DFT results

When Si at the Σ5(001) twist GB in fcc Rh (replacing Rh, 2.77 solute atoms per nm²) is calculated with r2SCAN meta-GGA (remark: the solute changed the boundary's structure), the shortest Si–Rh interatomic distance is 2.32 Å, the Bader charge of the Si solute is 0.95 e and the expansion normal to the boundary relative to the clean boundary is -0.06 Å.